Computed values

Formula & Case & Method & Remark & Optical relative permittivity parallel to a & b-axis optical permittivity & High-frequency dielectric constant along c \\
\hline
perovskite-structured SrTiO3 & (001) film at +1% biaxial strain, space group Ima2, pseudocubic axes a ≤ b & GGA-PBEsol & the same calculation in PBEsol on the r2SCAN+rVV10 structure missed its lab check & 5.91 & 5.91 & 6.18 \\
perovskite SrTiO3 with 1 Ba for Sr in 4 formula units & (001) film at -3% biaxial strain, space group Cmm2, pseudocubic axes a ≤ b & PBEsol on r²SCAN+rVV10 geometries & this method missed its lab check; for one orientation of the dopants & 6.18 & 6.12 & 5.33 \\
(Y, F) co-substituted perovskite SrTiO3 (1 Y on Ti sites and 1 F on O sites per 8 formula units) & lowest-energy configuration found, zero stress, space group P1, pseudocubic axes with a ≤ b ≤ c & LDA & the same calculation in PBEsol on the r2SCAN+rVV10 structure missed its lab check & 5.60 & 5.55 & 5.30 \\
(101)-oriented TiO2/SiO2 superlattice in the rutile structure & 1/1 cation-plane sequence, zero-stress P21 structure, undistorted rutile reference frame & GGA-PBEsol & the same calculation in PBEsol on the r2SCAN+rVV10 structure missed its lab check & 5.50 & 5.47 & 6.27 \\
rutile TiO2 with 2 Al for Ti and 1 O vacancy in 8 formula units & lowest arrangement found, (101) film strained 50% of the way to the lattice of IrO2, space group P1, the ideal rutile cell's axes & PBEsol on r²SCAN+rVV10 geometries & this method missed its lab check & 5.61 & 5.55 & 6.52 \\
perovskite SrHfO3:Al,Nb (1 Al_Hf + 1 Nb_Hf per 8 f.u.) & zero-stress geometry in P-1, lowest-energy atomic arrangement found, axes chosen so that apc ≤ bpc ≤ cpc & GGA-PBEsol & the same calculation in PBEsol on the r2SCAN+rVV10 structure missed its lab check & 4.54 & 4.53 & 4.54 \\
rutile TiO2 & (001) film of P42/mnm symmetry, in-plane lattice interpolated 50% of the way from unstrained to RuO2, rutile prototype axes a ≤ b & LDA & the same calculation in PBEsol on the r2SCAN+rVV10 structure missed its lab check & 7.58 & 7.58 & 8.78 \\
perovskite-structured LaScO3 & space group 62 (Pnma), zero applied stress, pseudo-cubic basis with c ≥ b ≥ a & GGA-PBEsol & the same calculation in PBEsol on the r2SCAN+rVV10 structure missed its lab check & 4.97 & 5.13 & 5.13 \\
perovskite-structured KNbO3 & film orientation: (001), biaxial strain: 0%, SG: R3m, axes: pseudocubic, a ≤ b & GGA-PBEsol & the same calculation in PBEsol on the r2SCAN+rVV10 structure missed its lab check & 5.57 & 5.57 & 5.55 \\
TiO2 in the anatase structure & C2/m film, (101) orientation, biaxial strain of -1%, with a, b, c as in ideal anatase & GGA-PBEsol & the same calculation in PBEsol on the r2SCAN+rVV10 structure missed its lab check & 6.75 & 6.95 & 6.24 \\
rock-salt MgO with 6 Be for Mg in 16 formula units & lowest arrangement found, stress-free, space group P1, pseudocubic axes a ≤ b ≤ c & GGA-PBEsol & the same calculation in PBEsol on the r2SCAN+rVV10 structure missed its lab check; the rock-salt cell is probably only metastable; the rock-salt cell is far from its ideal form & 3.07 & 3.05 & 3.12 \\
rutile TiO2 with 2 Al for Ti and 1 O vacancy in 16 formula units & lowest arrangement found, (101) film clamped to the lattice of SnO2, space group P1, the ideal rutile cell's axes & PBEsol on r²SCAN+rVV10 geometries & this method missed its lab check; the rutile cell can't hold a distortion that may lower it; for one orientation of the dopants & 5.67 & 5.66 & 7.19 \\